Simulation summary

Compound & System & Theory & Remark & Calculated harmonic O-H stretch frequency [cm^-1] & Interatomic distance of the O–H bond [Å] & net Bader charge of H [e] \\
\hline
interstitial H in amorphous InGaZnO$_{4}$ (cooling rate of 270 × 10¹² K/s) & q = +1, hydroxyl with O–Ga = 1.87 Å and O–In = 2.14 Å, next O at 1.55 Å from H & DFT-r2SCAN & a learned potential made the glass; this method's wavenumbers just missed their lab check & 2617 & 1.022 & 0.64 \\